Simulation summary

Calculations on the reaction MoF6 → MoF5* + F* at a full inhibitor layer of acetic acid (bound by AcOH → C2H3O2* + ½ H2; 5.6 per nm²) on bare TiN(100) (1.78 nm² cell, gas at 10 Pa) with transition-state theory on optB88-vdW//r2SCAN+rVV10 (remark: not checked against measurements; each molecule is taken to wait as the bound ion; from a constrained structure, not a true saddle; its electronic state is in doubt; the adsorbed precursor is ionized, so this holds only at about one per cell; the inhibitors move aside, over an unknown barrier; the top may be a constrained point on the way into the layer; with estimated vibrations) yield a log10 of the first-order rate constant for reaction of the adsorbed species, in s⁻¹, at 400 °C of -0.1 and a base-10 logarithm of the per-site forward rate in s⁻¹ at 400 °C, assuming no reverse reaction of -0.4.
Calculations on the reaction [C6H6N]* + HfCl4 → Cl* + [C6H6N]HfCl3 at a full inhibitor layer of aniline (bound by aniline + OH* → C6H6N* + H2O; 3.3 per nm²), less one molecule per cell, on (0001)-oriented hexagonal La2O3 with a hydroxyl-terminated surface carrying 10.0 OH sites per nm² (1.20 nm² cell, gas at 10 Pa) with transition-state theory on rev-vdW-DF2//r2SCAN+rVV10 (remark: not checked against measurements; from a constrained structure, not a true saddle; the constraint may raise the top; the products lie above the transition state; the slab has a lower form; the surface has many forms, and lower ones may exist; with estimated vibrations) yield a log10 of the first-order rate constant for reaction of the adsorbed species, in s⁻¹, at 250 °C of 7.4.
Calculations on the reaction O-H* + HfCp(OMe)3 → O-Hf(C5H5)(OMe)2* + MeOH (HfCp(OMe)3 = (cyclopentadienyl)trimethoxohafnium) at a full inhibitor layer of aniline (bound by aniline + OH* → C6H6N* + H2O; 4.2 per nm²), less one molecule per cell, on amorphous HfO2 with 6.7 OH per nm² (1.19 nm² cell, gas at 10 Pa) with transition-state theory on optB88-vdW//r2SCAN+rVV10 (remark: not checked against measurements; from a constrained structure, not a true saddle; one patch of a glass that a learned potential made; the top may be a constrained point on the way into the layer; with estimated vibrations) yield a log10 of the first-order rate constant for reaction of the adsorbed species, in s⁻¹, at 250 °C of 2.4, a base-10 logarithm of the reverse rate coefficient in s⁻¹ at 250 °C of 6.0 and a log10 of the reactive sticking probability at 250 °C of -5.3.
With transition-state theory on HSE06-D3(BJ)//r2SCAN+rVV10, we obtain for the reaction O-[C3H9Si]* + Mo(MeCp)(CO)2(NO) → O-Mo(CO)2(NO)* + [C3H9Si]MeCp (Mo(MeCp)(CO)2(NO) = dicarbonyl(methylcyclopentadienyl)(nitrosyl)molybdenum) at a full inhibitor layer of (dimethylamino)trimethylsilane (bound by SiMe3(NMe2) + H* → SiC3H9* + C2H7N; 2.8 per nm²), less one molecule per cell, on OH-terminated amorphous SiO2 (4.1 OH nm⁻²) (1.45 nm² cell, gas at 10 Pa) (remark: not checked against measurements; a higher saddle may lie on the way; an unconfirmed saddle; one patch of a glass that a learned potential made; the slab has a lower form; with estimated vibrations) a log10 of the first-order rate constant for reaction of the adsorbed species, in s⁻¹, at 250 °C of -24.4.
With transition-state theory on rev-vdW-DF2//r2SCAN+rVV10, we obtain for the reaction HfI4 → HfI3* + I* at a full inhibitor layer of butanethiol (bound by BuSH → C4H9S* + ½ H2; 6.1 per nm²) on clean tungsten (110) surface (1.48 nm² cell, gas at 10 Pa) (remark: not checked against measurements; from a constrained structure, not a true saddle; the inhibitors move aside, over an unknown barrier; with estimated vibrations) a log10 of the first-order rate constant for reaction of the adsorbed species, in s⁻¹, at 250 °C of -30.7.
Calculations on the reaction Ru(C6H6)(chd·H)* + H2 → RuH(C6H6)* + chd·H2 on amorphous WO3 with 4.1 OH per nm² (a model of tungsten's native oxide), carrying the product of O-H* + Ru(C6H6)(chd) → O-Ru(C6H6)(chd·H)* (1.46 nm² cell, gas at 10 Pa) with transition-state theory on optB88-vdW//r2SCAN+rVV10 (remark: not checked against measurements; a lower path may exist; one patch of a glass that a learned potential made; with estimated vibrations) yield a log10 of the first-order rate constant for reaction of the adsorbed species, in s⁻¹, at 250 °C of 5.7.
Calculations on the reaction MoCl5 → MoCl4* + Cl* at a full inhibitor layer of aniline (bound by aniline → C6H6N* + H*; 4.5 per nm²) on clean C54-TiSi2(001) (1.57 nm² cell, gas at 10 Pa) with transition-state theory on optB88-vdW//r2SCAN+rVV10 (remark: not checked against measurements; from a constrained structure, not a true saddle; its electronic state is in doubt; other bonds change too; the adsorbed precursor is ionized, so this holds only at about one per cell; the inhibitors move aside, over an unknown barrier; the slab has a lower form; the top may be a constrained point on the way into the layer; with estimated vibrations) yield a log10 of the first-order rate constant for reaction of the adsorbed species, in s⁻¹, at 400 °C of -8.6.
With transition-state theory on HSE06-D3(BJ)//r2SCAN+rVV10, we obtain for the reaction O-H* + HfCl4 → O-HfCl3* + HCl at a full inhibitor layer of bis(dimethylamino)dimethylsilane (bound by SiMe2(NMe2)2 + H* → SiC4H12N* + C2H7N; 1.8 per nm²) on OH-terminated amorphous Al2O3 (7.2 OH nm⁻²) (1.11 nm² cell, gas at 10 Pa) (remark: not checked against measurements; a lower path may exist; from a constrained structure, not a true saddle; one patch of a glass that a learned potential made; the slab has a lower form; the top may be a constrained point on the way into the layer; with estimated vibrations) a log10 of the first-order rate constant for reaction of the adsorbed species, in s⁻¹, at 250 °C of 1.1.
Calculations on the reaction PH2(tBu) → PH(tBu)* + H* (PH2(tBu) = (tert-butyl)phosphine) on Cl/Si0.5Ge0.5(100)-(2×1) (two Cl per dimer, one on each atom) (1.22 nm² cell, gas at 10 Pa) with transition-state theory on ωB97M-V//r2SCAN+rVV10 (remark: r2SCAN+rVV10 missed its lab check on sticking probabilities; a lower, reacted state exists; one random arrangement of the alloy; with estimated vibrations) yield a log10 of the first-order rate constant for reaction of the adsorbed species, in s⁻¹, at 250 °C of 0.8.
Calculations on the reaction [C6H6N]* + RuCpEt(CO)2 → Et* + [C6H6N]Ru(C5H5)(CO)2 (RuCpEt(CO)2 = dicarbonyl(cyclopentadienyl)(ethyl)ruthenium) at a full inhibitor layer of aniline (bound by aniline → C6H6N* + ½ H2; 5.4 per nm²), less one molecule per cell, on clean copper (111) surface (1.48 nm² cell, gas at 10 Pa) with transition-state theory on rev-vdW-DF2//r2SCAN+rVV10 (remark: not checked against measurements; a lower path may exist; a surface atom is drawn up, over an unknown barrier; from a constrained structure, not a true saddle; with estimated vibrations) yield a log10 of the first-order rate constant for reaction of the adsorbed species, in s⁻¹, at 250 °C of -26.1.
With transition-state theory on HSE06-D3(BJ)//r2SCAN+rVV10, we obtain for the reaction HfCl4 → HfCl3* + Cl* on H/Ge(100)-(2×1) at one H per dimer atom (1.28 nm² cell, gas at 10 Pa) (remark: r2SCAN+rVV10 missed its lab check on sticking probabilities; with estimated vibrations) a log10 of the first-order rate constant for reaction of the adsorbed species, in s⁻¹, at 250 °C of -5.1.
Calculations on the reaction Si-H* + Hf(MeCp)2Me(OMe) → Si-OMe* + HfH(MeCp)2Me (Hf(MeCp)2Me(OMe) = methoxo(methyl)bis(methylcyclopentadienyl)hafnium) on H/Si(100)-(2×1) at one H per dimer atom (1.18 nm² cell, gas at 10 Pa) with transition-state theory on rev-vdW-DF2//r2SCAN+rVV10 (remark: this method missed its lab check on sticking probabilities; a higher saddle may lie on the way; an unconfirmed saddle; from a constrained structure, not a true saddle) yield a log10 of the first-order rate constant for reaction of the adsorbed species, in s⁻¹, at 250 °C of -3.1.